Simulation summary

r2SCAN predicts that a regular Hf-O bond near the interface of amorphous HfO2 on amorphous InGa3Zn2O8 (1.6 Å into the amorphous HfO2 from interface 2, total charge 0, reaction: Hf-O + H2 → Hf-H + H-O) (remark: one path at one site in one model; only H's modes are counted, with one too many at the saddle; not checked against measurements) has a ZPE correction to Ea,fwd with ordinary hydrogen (protium) of -0.035 eV, a ΔZPE of the forward barrier for D of -0.025 eV, a ZPVE correction to the reverse reaction barrier with H of -0.109 eV, a ΔE_ZPE,rev (D) of -0.077 eV, a ΔE_ZPE (reaction, H) of 0.074 eV and a ΔE_ZPE (reaction, D) of 0.053 eV.

r2SCAN gives a regular O atom near the interface of amorphous HfO2 on amorphous InGaZn4O7 (2.9 Å into the amorphous InGaZn4O7 from interface 2, total charge +1, reaction: O-H → H on another O, sought towards the channel's middle) (remark: one path at one site in one model; the reactants have a lower arrangement; only H's modes are counted; not checked against measurements) a ZPE correction to Ea,fwd with ordinary hydrogen (protium) of -0.149 eV, a ΔZPE of the forward barrier for D of -0.105 eV, a ZPVE correction to the reverse reaction barrier with H of -0.145 eV, a ΔE_ZPE,rev (D) of -0.103 eV, a ΔE_ZPE (reaction, H) of -0.004 eV and a ΔE_ZPE (reaction, D) of -0.003 eV.

r2SCAN predicts that a Si DB backed by three C atoms near the 4H-SiC(0001)/Al2O3 interface (0.8 Å into the 4H-SiC from interface 1, the Si face, (0001), of 4H-SiC against Al2O3, total charge 0, reaction: Si• + H2 → Si-H + H) (remark: one path at one site in one model; only H's modes are counted; the same calculation in HSE06 missed its lab check) has a ZPE correction to Ea,fwd with ordinary hydrogen (protium) of -0.122 eV, a ΔZPE of the forward barrier for D of -0.086 eV, a ZPVE correction to the reverse reaction barrier with H of -0.067 eV, a ΔE_ZPE,rev (D) of -0.047 eV, a ΔE_ZPE (reaction, H) of -0.055 eV and a ΔE_ZPE (reaction, D) of -0.039 eV.

r2SCAN gives oxygen vacancy (V_O) close to the interface between amorphous Al2O3 and amorphous In3GaZn2O8 (2.1 Å into the amorphous Al2O3 from interface 2, total charge +2, reaction: H in the O vacancy + H on a nearby anion → the vacancy + H2) (remark: one path at one site in one model; the reactants have a lower arrangement; only H's modes are counted; not checked against measurements) a ZPE correction to Ea,fwd with ordinary hydrogen (protium) of -0.080 eV, a ΔZPE of the forward barrier for D of -0.056 eV, a ZPVE correction to the reverse reaction barrier with H of 0.044 eV, a ΔE_ZPE,rev (D) of 0.031 eV, a ΔE_ZPE (reaction, H) of -0.123 eV and a ΔE_ZPE (reaction, D) of -0.087 eV.